Calculated properties

- orthorhombic Mo₂ZrVSe₈ (Pmm2): r2SCAN N(E) within ~0.4 eV of E_F 0.431 states/eV per atom, spin polarisation in the vicinity of the Fermi level -10.67 %, max. atomic spin moment m_s 0.976 μB